DFT results

cadmium telluride, Cd_Te center, in the growth environment that most promotes this defect by r2SCAN+rVV10 with HSE06 band edges (remark: further charges may be stable) -> formation energy with the Fermi level at midgap 1.96 eV
LaCuS2 [P21/c], Cl on S's site, site 4e at 0.42 0.12 0.72, in the growth that favours it most by r2SCAN with HSE06 band edges (remark: further charges may be stable) -> defect formation energy at the valence band maximum (q = +1) -0.24 eV, defect formation energy at the valence band maximum (q = -1) 3.93 eV
Cd3BeTe4 [P-43m], interstitial Be, in the growth that favours it most by r2SCAN+rVV10 with HSE06 band edges -> defect formation energy at the valence band maximum (q = +2) -0.05 eV, defect formation energy at the valence band maximum (q = +1) 1.62 eV, defect formation energy at the valence band maximum (q = -1) 4.83 eV, defect formation energy at the valence band maximum (q = -2) 7.07 eV, defect formation energy at the valence band maximum (q = -3) 9.51 eV
Ag3In2P3O12(100) surface [C2/c], O-terminated, with O and Ag3P beneath, from the bulk band edges by DFT-HSE06 -> CBM depth below vacuum 3.96 eV